Computed values

Compound  Space group  Case  Method  γ_surf [J/m2]
RhAsS  Pca21  (010) surface, 11.5 Å film  DFT (PBEsol)  1.61